DFT results

Si, nearest-neighbor $\mathrm{C_{i}}$–$\mathrm{Ga_{Si}}$ pair, charge 0, spin 1/2, about C2v symmetry, nucleus: Si with 1 C at 1.82 Å and 3 Si at 2.33 to 2.46 Å, 1.82 Å from the atom with the most spin, mean of 2 alike / DD-PBE0 on HSE06 geometries / net spin on the atom (in its Voronoi cell) 0.016 electrons
monoclinic HfO$_{2}$, nearest-neighbor $\mathrm{V_{O}}$–$\mathrm{V_{O}}$ pair, charge -3, spin 1/2, on the O site with 4 Hf at a mean 2.20 Å and the O site with 4 Hf at a mean 2.20 Å, about Ci symmetry, nucleus: Hf with 6 O at 2.07 to 2.28 Å, with the most spin, mean of 2 alike / r2SCAN on HSE06 geometries / net spin on the atom (in its Voronoi cell) 0.132 electrons
α-quartz SiO$_{2}$ (space group P3$_{2}$21), nearest-neighbor $\mathrm{O_{i}}$–$\mathrm{Hf_{Si}}$ pair, charge -1, spin 1/2, about C1 symmetry, nucleus: Si with 5 O at 1.65 to 1.79 Å, 1.79 Å from the atom with the most spin / PBEsol on HSE06 geometries / net spin on the atom (in its Voronoi cell) -0.008 electrons
zincblende Si$_{0.5}$Ge$_{0.5}$ (space group F$\bar{4}$3m), $\mathrm{B_{i}}$ defect, an ordered alloy, charge 0, spin 1/2, about Cs symmetry, nucleus: Si with 1 B at 1.96 Å and 3 Ge at 2.38 to 2.47 Å, 2.92 Å from the atom with the most spin / r2SCAN on HSE06 geometries (remark: this charge is never the stable one) / net spin on the atom (in its Voronoi cell) 0.016 electrons
4H-SiC, $\mathrm{Fe_{Si}}$ defect, 4H polytype, charge +2, spin 1, on the hexagonal site of Si, about C3v symmetry, nucleus: Si with 4 C at 1.88 to 1.89 Å, 5.33 Å from the atom with the most spin, mean of 9 alike / hybrid DFT (HSE06) (remark: may be spin-contaminated) / net spin on the atom (in its Voronoi cell) 0.001 electrons / net p spin on the atom (in its PAW sphere) 0.001 electrons
HfSiO4 (space group I41/amd), N on O's site next to a vacancy of O, charge +2, spin 1/2, about Cs symmetry, nucleus: Hf with 6 O at 2.04 to 2.32 Å and 1 N at 2.20 Å, 2.2 Å from the atom with the most spin / r2SCAN on HSE06 geometries / net spin on the atom (in its Voronoi cell) -0.009 electrons
beta-Ga2O3 (space group C2/m), Ti on Ga's site next to a vacancy of Ga, charge 0, spin 1, on the Ga site with 4 O at a mean 1.84 Å and the Ga site with 4 O at a mean 1.84 Å, about C2h symmetry, nucleus: Ti with 6 O at 1.96 to 1.97 Å, part of the defect, 3.71 Å from the atom with the most spin / hybrid DFT (HSE06) / net spin on the atom (in its Voronoi cell) -0.001 electrons / net d spin on the atom (in its PAW sphere) -0.001 electrons
GaN, $\mathrm{Cr_{Ga}}$ defect, charge +1, spin 1, about C3v symmetry, nucleus: Cr with 4 N at 1.87 to 1.88 Å, part of the defect and with the most spin / PBEsol on HSE06 geometries / net spin on the atom (in its Voronoi cell) 1.851 electrons
beta-Si$_{3}$N$_{4}$ (space group P6$_{3}$/m), $\mathrm{Sn_{Si}}$ defect, charge -1, spin 1/2, about Cs symmetry, nucleus: Si with 4 N at 1.69 to 1.77 Å, 3.0 Å from the atom with the most spin, mean of 2 alike / DD-PBE0 on HSE06 geometries (remark: this charge is never the stable one) / net spin on the atom (in its Voronoi cell) 0.005 electrons